Calculated properties

At the r2SCAN meta-GGA level, a neutral In vacancy in Ni6In2BiSb (P-6m2) (30-atom cell) shows an average DOS within approximately ±0.4 eV of the Fermi level of 0.686 states/eV per atom.
According to GGA-PBEsol, Ge2HfRh3 (P6_3/mmc, No. 194) has an average DOS within approximately ±0.4 eV of the Fermi level of 0.337 states/eV per atom.
At the r2SCAN meta-GGA level, the O_{i}^0 defect in N6TiZr5 (P-3m1, No. 164) (36-atom simulation cell) shows an average DOS within approximately ±0.4 eV of the Fermi level of 0.309 states/eV per atom.
According to SG4, a neutral Zr vacancy (3-fold site) in Zr4ZnO2 (P21/m) (28-atom cell) has an average DOS within approximately ±0.4 eV of the Fermi level of 0.488 states/eV per atom.
At the r2SCAN+D3(BJ)-ATM level, the Vac_{Nb}^0 defect in Nb2S8TaW (Imm2, No. 44) (24-atom simulation cell) shows an average DOS within approximately ±0.4 eV of the Fermi level of 0.451 states/eV per atom.
At the HSEsol level, the Vac_{Al}^0 defect (site 2 of 3) in Al3GaPSb3 (R3m, No. 160) (32-atom simulation cell) shows an average DOS within approximately ±0.4 eV of the Fermi level of 0.202 states/eV per atom.
At the HSE06 hybrid DFT level, δ-HfN shows an average DOS within approximately ±0.4 eV of the Fermi level of 0.251 states/eV per atom.
According to HISS, AgPt2Se4 (I4_1/amd, No. 141) has an average DOS within approximately ±0.4 eV of the Fermi level of 0.429 states/eV per atom.
According to LAK, C3HfN3Nb5 (P3m1, No. 156) has an average DOS within approximately ±0.4 eV of the Fermi level of 0.298 states/eV per atom.
According to r2SCAN meta-GGA, the Mg_{Sn} defect in Ag2BaGaSn (P4/nmm, No. 129) (x_Mg = 12.5%) has an average DOS within approximately ±0.4 eV of the Fermi level of 0.469 states/eV per atom.
At the GGA-PBEsol level, the Cu_{Zn} defect in In2TiZn (P4/mmm, No. 123) (sublattice concentration 1/8) shows an average DOS within approximately ±0.4 eV of the Fermi level of 0.390 states/eV per atom.
At the vdW-DF level, Ca3Ag6Sn4Si2 (C2/m) shows an average DOS within approximately ±0.4 eV of the Fermi level of 0.337 states/eV per atom.
At the MS0 level, Ga5Sr2Zn3 (P-4m2, No. 115) (remark: doubtful) shows an average DOS within approximately ±0.4 eV of the Fermi level of 0.307 states/eV per atom.
At the GGA-PBEsol level, Nb2Se (C2/m, No. 12) shows an average DOS within approximately ±0.4 eV of the Fermi level of 0.603 states/eV per atom.
According to r2SCAN meta-GGA, Y substituting for Sc (6-fold site) in Sc4ZnN3 (P63/mmc) (12.5% Y) has an average DOS within approximately ±0.4 eV of the Fermi level of 0.379 states/eV per atom.
According to DFT-LDA, the Vac_{As}^0 defect in AsBiTe2Y4 (P2/m, No. 10) (32-atom simulation cell) has an average DOS within approximately ±0.4 eV of the Fermi level of 0.472 states/eV per atom.
According to HSE06 hybrid DFT, a neutral Ir-on-Al antisite (9-fold site) in LaIr2Al3 (Cmcm) (24-atom cell) has an average DOS within approximately ±0.4 eV of the Fermi level of 0.398 states/eV per atom.
According to r2SCAN-L, the Be_{Au} defect in L12-ordered Au3Cu (sublattice concentration 1/24) has an average DOS within approximately ±0.4 eV of the Fermi level of 0.300 states/eV per atom.
According to GGA-PBEsol, the Ag_{Mg} defect in Mg3Sr4 (Cmmm, No. 65) (sublattice concentration 1/12) has an average DOS within approximately ±0.4 eV of the Fermi level of 1.056 states/eV per atom.
At the r2SCAN meta-GGA level, the Vac_{Al}^0 defect in Al4CoRh2 (P4/mmm, No. 123) (28-atom simulation cell) shows an average DOS within approximately ±0.4 eV of the Fermi level of 0.367 states/eV per atom.
According to r2SCAN meta-GGA, the Zr_{Ti} defect (site 2 of 2) in C4GaTi8 (I4/m, No. 87) (x_Zr = 6.25%) has an average DOS within approximately ±0.4 eV of the Fermi level of 0.553 states/eV per atom.
According to TM, Mo3Nb2Si10 (Fmmm, No. 69) has an average DOS within approximately ±0.4 eV of the Fermi level of 0.242 states/eV per atom.
At the GGA-PBEsol level, the Fe_{Sn} defect in IrSn (P-3m1, No. 164) (sublattice concentration 1/18) shows an average DOS within approximately ±0.4 eV of the Fermi level of 0.502 states/eV per atom, a spin polarisation of the electronic states near the Fermi level of -2.16 % and a largest on-site spin moment of 3.121 μB.
According to GGA-PBEsol, Ta4V4GaGe3 (P2/m) has an average DOS within approximately ±0.4 eV of the Fermi level of 0.730 states/eV per atom, a Hill shear modulus of 98.05 GPa, a VRH-averaged elastic modulus E of 253.4 GPa, an ω_max(Γ) of the simulation cell of 419.7 cm-1, a mixing enthalpy with respect to Imma TaVGa and Imma TaVGe of -8.447 meV per atom and a Poisson's ratio from the Hill-averaged bulk and shear moduli of 0.292.
At the WC level, the Ag_{Cu} defect (site 3 of 5) in Cu5Pt7 (P4mm, No. 99) (x_Ag = 20%) shows an average DOS within approximately ±0.4 eV of the Fermi level of 0.975 states/eV per atom.
According to TM, the Hf_{Ti}^0 defect (next to 4 C and 2 N) in CHfNTi (Pmm2, No. 25) (32-atom simulation cell) has an average DOS within approximately ±0.4 eV of the Fermi level of 0.272 states/eV per atom.
At the r2SCAN+rVV10 level, the Vac_{Mo}^0 defect (next to 12 Fe, 3 Mo and 1 Sc) in Fe8Mo3Sc (P3m1, No. 156) (36-atom simulation cell) (remark: doubtful) shows an average DOS within approximately ±0.4 eV of the Fermi level of 0.828 states/eV per atom, a spin polarisation of the electronic states near the Fermi level of 13.46 %, a net μ_spin per cell of 53.26 μB and a largest on-site spin moment of 2.665 μB.
According to r2SCAN meta-GGA, Ge2La3Pt4Si2 (Immm, No. 71) has an average DOS within approximately ±0.4 eV of the Fermi level of 0.592 states/eV per atom.
At the rev-vdW-DF2 level, I2PdSe (P2_1/m, No. 11) shows an average DOS within approximately ±0.4 eV of the Fermi level of 0.310 states/eV per atom.
At the HSE06 hybrid DFT level, the Pd_{Zn}^0 defect in MgPd2Zn (I4/mmm, No. 139) (32-atom simulation cell) shows an average DOS within approximately ±0.4 eV of the Fermi level of 0.196 states/eV per atom.
At the GGA-PBEsol level, the Co_{Ni} defect in Ni2Ti3Zr2 (C2/m, No. 12) (sublattice concentration 1/8) shows an average DOS within approximately ±0.4 eV of the Fermi level of 1.176 states/eV per atom.
At the GGA-PBEsol level, the Ni_{Pt}^0 defect (next to 6 Ni and 6 Pt) in CoNi3Pt4 (C2/m, No. 12) (24-atom simulation cell) shows an average DOS within approximately ±0.4 eV of the Fermi level of 1.331 states/eV per atom, a spin polarisation of the electronic states near the Fermi level of -54.90 %, a net μ_spin per cell of 16 μB and a largest on-site spin moment of 1.961 μB.